{"compound": "(100) polar orthorhombic hafnia surface", "space_group": "Pca2_1", "system": "10.4 Å thick film", "method": "MACE-MPA-0 (machine-learned potential)", "remark": "doubtful: the cells may differ in a second way, such as a distortion that only some of them made, so their differences needn't come from the stated change", "surface energy σ [J m⁻²]": 1.05}
{"compound": "HfZr2Ti3N6", "space_group": "C2/m", "system": "(100) surface, 14.0 Å film", "method": "PBEsol", "surface energy σ [J m⁻²]": 2.79}